Simulation summary

crystal; space group; theory; result
Zr2Ti3Ga4; P21/c, no. 14; r2SCAN; "Zr 4d PDOS at E_F (states/eV/Zr atom) 0.80; Ti 3d PDOS at E_F (states/eV/Ti atom) 0.94; Ga 4s PDOS at E_F (states/eV/Ga atom) 0.009; Ga 4p PDOS at E_F (states/eV/Ga atom) 0.15"
Sr3Al2Bi4; C2/c, no. 15; r²SCAN+rVV10; "bulk/shear modulus ratio 1.77; longitudinal elastic wave velocity (v_l) 3.14 km s⁻¹; transverse speed of sound 1.78 km s⁻¹; v_m 1.98 km s⁻¹; Debye temperature 182 K; minimum lattice thermal conductivity 0.35 W/m·K"